According to SevenNet-0+D3(BJ) (machine-learned potential), Hf2ZrTiO8 (I-4) has an energy of formation of -3.44 eV/atom.
According to PET-OMat-S (machine-learned potential), the (110) facet of ZrTaSi4 (zirconium tantalum silicide) (F222, no. 22) (d_slab = 6.4 Å) has a surface energy of 2.10 J/m2.